DFT results

Calculations on ordered LiMg0.5Hg0.5I3 in R3 with r2SCAN+rVV10 yield a formation energy of -0.98 eV/atom.
Calculations on Ag6Al2La in P4/mmm with r²SCAN yield a formation energy of -0.20 eV/atom.
Calculations on K2Pa2PuTe6 in C2/m with r2SCAN+rVV10 yield a formation energy of -1.23 eV/atom.
Calculations on AuLaPd4 in F-43m with r²SCAN yield a formation energy of -0.62 eV/atom.